Calculated properties

Crystal & Space group & Method & Result \\
\hline
Hf₃N₄ (hafnium(IV) nitride) & R3̄m, rhombohedral & r2SCAN+rVV10 & net magnetization 0.0 Bohr magnetons per atom \\
PtI3 & C2/c & HSE & computed band gap 1.0 eV \\
RhAu₃Sn₄ & P2/m, monoclinic & r2SCAN+rVV10 & mass density 11.35 g/cc; E_hull (compound itself excluded from the hull) 11 meV per atom; cohesive energy 4.12 eV/atom; total DOS at the Fermi energy 0.40 per eV per atom \\
Th₃Si₃Br₂ & C2/m, monoclinic & r2SCAN+rVV10 & mass density 7.78 g/cc; cohesive energy 5.63 eV/atom; total DOS at the Fermi energy 0.41 per eV per atom \\
Ti2Mo3Ge3 & Fmm2 & r2SCAN+rVV10 & mass density 8.26 g/cc; E_hull (compound itself excluded from the hull) -3 meV per atom; cohesive energy 5.46 eV/atom; total DOS at the Fermi energy 0.60 per eV per atom \\
La2ThO4Se & P4/mmm & r²SCAN & dω/dP of the highest-frequency Γ-point mode 3.88 cm⁻¹ per GPa; mode Grüneisen parameter γi for the highest zone-centre optical mode 0.66; pressure slope dν/dP of the highest-wavenumber Raman band 3.88 cm⁻¹ per GPa; minimum Grüneisen parameter of zone-center modes above 50 cm⁻¹ 0.66; bulk modulus under hydrostatic pressure 98 GPa; maximum phonon frequency ω_max at the Gamma point (no NAC) 573 cm-1 \\
Li₂TiP₂ & I4̄2d, tetragonal & r2SCAN+rVV10 & lowest Γ-point optical vibrational wavenumber -117 cm-1; highest zone-centre vibrational frequency including the LO shift 455 cm-1 \\
TlAlS2 & Pnma & r2SCAN+rVV10 & computed direct gap Eg^dir 2.45 eV \\
L10 PdZn & - & r2SCAN+rVV10 & maximum plasma frequency over all directions 9.23 eV; plasma frequency spread Δωp (max − min) 2.81 eV \\
BaAlH₅ & Pna2₁, orthorhombic & r²SCAN & electronic contribution to the dielectric constant 4.33; lowest Γ-point optical vibrational wavenumber 55 cm-1; highest zone-centre vibrational frequency including the LO shift 1750 cm-1 \\
CaInSeBr3 & P3m1 & r2SCAN+rVV10 & electron DOS mass 0.37 mₑ; minimum directional electron effective mass 0.21 mₑ; maximum directional electron effective mass 1.65 mₑ; interband spacing to the next-higher band at the electron band edge 2.98 eV; valence-band DOS effective mass 6.31 mₑ; hole effective mass in the lightest direction 2.46 mₑ \\
MoO₃·H₂O & Cmc2₁, orthorhombic & a switching path (energies and Berry phases in r2SCAN+D4) & theoretical polarization switching field 8.8 MV/cm \\